Simulation summary

crystal  symmetry  theory  result
NaFe$_{2}$Mo$_{2}$O$_{8}$(OH)·H$_{2}$O  Cm  r2SCAN+U  m$_{e}$* at 16° from a 3.7 mₑ; effective electron mass at 16° to the ab-plane normal 6.8 mₑ; effective mass of electrons along the crystallographic b axis 7.0 mₑ
C10H12O4  P21  r2SCAN+rVV10  effective mass of electrons along the crystallographic b axis 15 mₑ
CsKPdCl$_{6}$  P312  r2SCAN+rVV10  m$_{n}$* parallel to the (001) plane 14 mₑ; effective mass of electrons along the crystallographic c axis 7.3 mₑ
LuFeH$_{5}$  Cmcm  r²SCAN  effective mass of electrons along the crystallographic c axis 0.95 mₑ; effective mass of electrons along the crystallographic b axis 2.5 mₑ; conduction-band effective mass along a 3.9 mₑ
TlPd(SO$_{4}$)$_{2}$  P$\bar{1}$  r²SCAN  electron effective mass at 14° from [110] 11 mₑ; electron effective mass at 29° from [1$\bar{1}$$\bar{1}$] 25 mₑ; electron effective mass at 20° from [01$\bar{1}$] 42 mₑ
Ag$_{2}$Bi$_{2}$NpS$_{6}$  C2/m  r2SCAN+rVV10  effective mass of electrons along the crystallographic b axis 5.6 mₑ; electron effective mass at 9° from [10$\bar{1}$] 6.0 mₑ; electron effective mass at 14° from [101] 10 mₑ
Cu(O$_{2}$)(SeO$_{3}$)  P2$_{1}$2$_{1}$2$_{1}$  r²SCAN  effective mass of electrons along the crystallographic c axis 3.5 mₑ; effective mass of electrons along the crystallographic b axis 12 mₑ; conduction-band effective mass along a 31 mₑ
C$_{6}$H$_{18}$Cl$_{2}$MnN$_{18}$O$_{4}$  P3  r2SCAN+rVV10  effective mass of electrons along the crystallographic c axis 8.3 mₑ
C$_{30}$H$_{34}$O$_{8}$  C2  r2SCAN+rVV10  effective mass of electrons along the crystallographic b axis 5.0 mₑ; conduction-band effective mass along a 7.1 mₑ
Ac$_{2}$SiI$_{2}$  R$\bar{3}$m  r2SCAN+rVV10  m$_{n}$* parallel to the (001) plane 0.31 mₑ
TlBaMnCl5  C2/c  r2SCAN+U+rVV10  electron effective mass perpendicular to the ab plane 1.4 mₑ; conduction-band effective mass along a 1.9 mₑ; effective mass of electrons along the crystallographic b axis 6.2 mₑ
ilmenite NaBiO3  R-3  r²SCAN  m$_{n}$* parallel to the (001) plane 0.37 mₑ; effective mass of electrons along the crystallographic c axis 0.52 mₑ
Hg2PdF4  Immm  r2SCAN+rVV10  effective mass of electrons along the crystallographic b axis 1.7 mₑ; conduction-band effective mass along a 3.1 mₑ; effective mass of electrons along the crystallographic c axis 3.8 mₑ
Ca4ReN5  I4  r²SCAN  m$_{n}$* parallel to the (001) plane 2.4 mₑ; effective mass of electrons along the crystallographic c axis 7.0 mₑ
MnFe$_{2}$I$_{6}$Br$_{2}$  P$\bar{3}$  r2SCAN+U+rVV10  m$_{n}$* parallel to the (001) plane 8.7 mₑ
Rb2Y2TeSe3  P3m1  r2SCAN+rVV10  m$_{n}$* parallel to the (001) plane 0.51 mₑ; effective mass of electrons along the crystallographic c axis 0.71 mₑ
manganese(II) chromate  C2/m  r2SCAN+U  effective mass of electrons along the crystallographic b axis 2.6 mₑ; conduction-band effective mass 7° off the bc-plane normal 4.9 mₑ; electron effective mass along a direction 7° from [001] 8.8 mₑ
MnCs3H5  I4/mcm  r²SCAN  m$_{n}$* parallel to the (001) plane 5.8 mₑ; effective mass of electrons along the crystallographic c axis 6.2 mₑ
CoAuS$_{2}$  P6$_{3}$/mmc  r²SCAN  m$_{n}$* parallel to the (001) plane 0.72 mₑ; effective mass of electrons along the crystallographic c axis 0.40 mₑ
CsRb$_{5}$ZnFeO$_{5}$  Cm  r2SCAN+U  effective mass of electrons along the crystallographic b axis 0.43 mₑ; electron effective mass at 10° from [101] 0.44 mₑ; electron effective mass at 8° from [10$\bar{1}$] 0.56 mₑ
CsMo2O2(PO4)(P2O7)  P2/c  r2SCAN+U  m$_{e}$* at 5° from a 11 mₑ; effective electron mass at 5° to the ab-plane normal 31 mₑ
KThF5  C2/c  r²SCAN  effective mass of electrons along the crystallographic c axis 6.9 mₑ
yttrium digermanate  P$\bar{1}$  r²SCAN  electron effective mass at 17° from [1$\bar{1}$0] 0.47 mₑ; m$_{e}$* perpendicular to that axis 0.50 mₑ
K$_{2}$UO$_{2}$Br$_{4}$  C2/m  r2SCAN+rVV10  effective mass of electrons along the crystallographic b axis 49 mₑ
C$_{14}$H$_{12}$Cl$_{2}$O$_{2}$  P$\bar{1}$  r2SCAN+rVV10  conduction-band effective mass along a 2.7 mₑ; effective electron mass at 3° to the ab-plane normal 36 mₑ
KEu$_{2}$I$_{5}$  P2$_{1}$/c  r2SCAN+rVV10  effective mass of electrons along the crystallographic b axis 1.4 mₑ; conduction-band effective mass 12° off the bc-plane normal 1.6 mₑ; electron effective mass along a direction 12° from [001] 2.0 mₑ
ZnCoO(PO$_{4}$)  P$\bar{1}$  r2SCAN+U  electron effective mass along a direction 3° from [001] 4.1 mₑ; electron effective mass at 6° from the normal to the ac plane 40 mₑ
CsH4I3  C2/m  r2SCAN+rVV10  electron effective mass at 20° from [101] 0.30 mₑ; effective mass of electrons along the crystallographic b axis 2.7 mₑ
Rb$_{3}$CaF$_{6}$  P$\bar{1}$  r²SCAN  electron effective mass at 9° from [111] 6.3 mₑ; m$_{e}$* at 8° from a 15 mₑ
AgBi(CO$_{3}$)$_{2}$  C2/c  r²SCAN  conduction-band effective mass 9° off the bc-plane normal 0.59 mₑ; electron effective mass along a direction 9° from [001] 1.1 mₑ; effective mass of electrons along the crystallographic b axis 13 mₑ
K$_{2}$HfBr$_{2}$Cl$_{4}$  C2/m  r2SCAN+rVV10  conduction-band effective mass 3° off the bc-plane normal 1.7 mₑ; electron effective mass along a direction 3° from [001] 3.5 mₑ; effective mass of electrons along the crystallographic b axis 3.7 mₑ
TiV$_{3}$O$_{8}$  P1  r2SCAN+U  conduction-band effective mass 23° off the bc-plane normal 2.2 mₑ; electron effective mass at 16° from [1$\bar{1}$$\bar{1}$] 2.7 mₑ; electron effective mass at 22° from [11$\bar{1}$] 18 mₑ